Compound  Space group  System  Theory  Remark  Result  expt.
Sc2InN3 (scandium indium nitride)  Immm  (001) slab, thickness t = 14.4 Å  PBEsol  -  γ_surf 2.76 J/m^2  -
ScCl3 (scandium chloride)  R-3  2D sheet, number of layers: 1  PBE+D3(BJ)  -  conduction band minimum below the vacuum level 4.29 eV  -
Na3AgO2 (sodium silver oxide)  Ibam  point defect Mg(Na) (site 2 of 2), 1 in every 12 substituted  r2SCAN  -  computed max. energy gap near EF 1.248 eV; computed occupied-unoccupied gap 0.000 eV  -
W2MoGeSi5  Cm  (010) slab, thickness t = 9.2 Å  WC  doubtful: it includes the strain energy of another functional's geometry  γ_surf 2.33 J/m^2  -
PbGe (lead germanide)  F-43m  (110) slab, thickness t = 4.6 Å  PBEsol  -  E_vac − E_VBM 4.33 eV  -
Ti4Al2CN  P-3m1  neutral point defect C(N), 32-atom supercell  PBE  -  DOS within ~0.4 eV of EF 0.429 states/eV per atom  -
fcc Rh  -  (111) slab, thickness t = 4.4 Å  PBEsol  -  average nearest-neighbor distance 2.613 Å; geometric slab thickness excluding atomic radii 2.108 Å; closest atom–atom distance 2.613 Å  -
CdZnCl4  C2/m  sheet, 2 layers  HSE06@PBE  -  computed bandgap energy 5.22 eV  -
MoTaSTe3  P3m1  -  WC  doubtful  DOS within ~0.4 eV of EF 0.488 states/eV per atom  -
Cu2O (copper oxide)  Pn-3m  (111) slab, thickness t = 4.9 Å  HSE03  -  conduction band minimum below the vacuum level 4.07 eV  Cu2O (cuprite, Pn-3m): electron affinity 3.1 eV (300 K, approximate value)
Ba2PtAuAs2 (barium platinum gold arsenide)  P-6m2  (11-20) slab, thickness t = 8.8 Å  PBE  -  DOS within ~0.2 eV of EF 0.593 states/eV per atom  -
GaAlNP  P3m1  neutral point defect Vac(Al) (next to 3 N), 36-atom supercell  r²SCAN0  -  computed max. energy gap near EF 0.236 eV; computed occupied-unoccupied gap 0.000 eV  -
ordered Ga0.5Al0.5Sb  Pmc21  (010) slab, thickness t = 15.2 Å  PBE  -  conduction band minimum below the vacuum level 4.00 eV  -
SiO2  C2  point defect As(O) (site 3 of 5), 1 in every 16 substituted  SevenNet-l3i5 (machine-learned potential)  -  ΔE_sub 5.76 eV  -
intermetallic Ru2CoNi  Pmmm  (110) slab, thickness t = 8.4 Å  r2SCAN  -  DOS within ~0.2 eV of EF 1.124 states/eV per atom; near-EF spin polarization -4.11 %; largest on-site spin moment 1.868 μ_B  -
YF3  Pm-3m  -  PBEsol  -  average electron effective mass 0.65 m_e  -